DFT results

Q: What does r2SCAN molecular dynamics give for the recoil ejection of MgF3 from the surface of fluorinated MgO(111), with 13.1 bridging F per nm² (kick along the outward normal to the group MgF3 as a whole with ligands that it shared with its neighbours, which has 3 Mg-O and 6 F-Mg bonds to the surface and whose Mg lies 0.96 Å below the highest atom, 0.91 nm² cell at 0 K, one trajectory after a recoil of 19.11 eV)?
A: The peak restoring force F_max on MgF₃ is 7.60 eV/Å, the upward displacement of the MgF₃ at maximum restoring force is 0.690 Å, the polar emission angle of MgF₃ on clearing the surface is 0 degrees, the lateral KE of the ejected MgF₃ as it comes clear is 0.00 eV, the ro-vibrational KE of MgF₃ upon detachment from the surface is 2.25 eV and the E_k(slab) when the MgF₃ gets clear of the surface is 0.53 eV.